Computed values

Calculations on yttrium-site calcium (17-fold site) in Ga₈Ag₃Y₃ (C2/m) (1 of 6 replaced) with DFT-r2SCAN yield a density of states within about 0.4 eV of the Fermi level of 0.223 states/eV per atom.
With DFT-PBEsol, we obtain for Zn₄Cu₃Au (P4/mmm) a density of states within about 0.4 eV of the Fermi level of 0.252 states/eV per atom.